{"formula": "rhombohedral In1 La1 S2", "sg": "R3̄m", "xc": "vdW-DF", "remark": "doubtful: the gap is so narrow that the bands may be inverted", "hole conductivity effective mass (directional harmonic mean) [m_0]": 0.319}
{"formula": "triclinic F6 H1 Hf1 In1", "sg": "P1", "xc": "r²SCAN", "remark": "doubtful", "hole conductivity effective mass (directional harmonic mean) [m_0]": 6.590}
{"formula": "trigonal Ca2 Cd1 I6", "sg": "P3̄1m", "xc": "DFT-LDA", "hole conductivity effective mass (directional harmonic mean) [m_0]": 0.565, "Hill-averaged shear modulus G_H [GPa]": 8.18, "Young's modulus E in the Hill approximation [GPa]": 21.02, "elastic constant C11 [GPa]": 35.52, "elastic constant C12 [GPa]": 11.52, "elastic constant C13 [GPa]": 8.89}
{"formula": "trigonal As1 Cl6 Mg1 Tl1", "sg": "P312", "xc": "mBJ", "hole conductivity effective mass (directional harmonic mean) [m_0]": 1.579}
{"formula": "tetragonal In6 N8 Si1 Zn1", "sg": "P4̄2m", "xc": "r²SCAN", "remark": "doubtful: the gap is so narrow that the bands may be inverted", "hole conductivity effective mass (directional harmonic mean) [m_0]": 0.117}
{"formula": "trigonal Ag2 F6 Ti1", "sg": "P3̄1m", "xc": "MS2", "hole conductivity effective mass (directional harmonic mean) [m_0]": 5.451}
{"formula": "rhombohedral Ca1 Cd1 O2", "sg": "R3̄m", "xc": "r²SCAN", "hole conductivity effective mass (directional harmonic mean) [m_0]": 0.817}
{"formula": "tetragonal Li1 Sb1 Sr1", "sg": "P4/nmm", "xc": "r²SCAN", "hole conductivity effective mass (directional harmonic mean) [m_0]": 0.304}